ordered YIn$_{0.5}$Ga$_{0.5}$O$_3$ [R3], P = 8 GPa
functional: PBE0@PBE
computed smallest direct gap: 5.567 eV

ordered K$_{0.25}$Na$_{0.75}$In$_{0.5}$Al$_{0.5}$ [P$\bar{4}$m2], uniaxial [110] strain of -0.5%
functional: DFT-PBEsol
density of states within about 0.2 eV of the Fermi energy: 0.197 states/eV per atom
strain energy per atom: 0.101 meV/atom
uniaxial stress (tension positive): -0.183 GPa